In2TiO5 (Pnma, orthorhombic), holes
functional: HSE06 + spin-orbit coupling
remark: The holes are so heavy that they may hop rather than move in bands, which the calculation assumes
thermopower at 900 K for a doping level of 1e+18 cm⁻³: 897 μV/K
thermopower at 900 K for a doping level of 1e+19 cm⁻³: 699 μV/K
thermopower at 900 K for a doping level of 1e+20 cm⁻³: 501 μV/K
thermopower at 900 K for a doping level of 1e+21 cm⁻³: 304 μV/K

Rb2Ni(SO4)2·6H2O (P21/c)
functional: r2SCAN+U
phonon free energy at 50 K: 172 meV/atom
phonon free energy at 100 K: 170 meV/atom
phonon free energy at 200 K: 161 meV/atom
phonon free energy at 298 K: 147 meV/atom
phonon free energy at 600 K: 79 meV/atom
phonon free energy at 1000 K: -55 meV/atom

ZnO (P3m1)
functional: r2SCAN + spin-orbit coupling
remark: The undoped crystal's own electrons and holes change the coefficient by 10 μV/K or more up to 10¹⁸ per cm³ at 900 K, and the second set's often at heavier doping and lower temperature too. Those values hang on the gap, and on giving electrons and holes the same relaxation time. r2SCAN usually makes a gap too narrow. HSE06 gives these bands a gap of 2.44 eV
intrinsic Seebeck coefficient at 900 K with DOS scattering: -610 μV/K

Ba2(C3O3N3)(OCN) (P-1, triclinic), electrons
functional: r2SCAN + spin-orbit coupling
thermopower at 300 K for a doping level of 1e+18 cm⁻³: -618 μV/K
thermopower at 300 K for a doping level of 1e+19 cm⁻³: -420 μV/K
thermopower at 300 K for a doping level of 1e+20 cm⁻³: -227 μV/K
thermopower at 300 K for a doping level of 1e+21 cm⁻³: -58 μV/K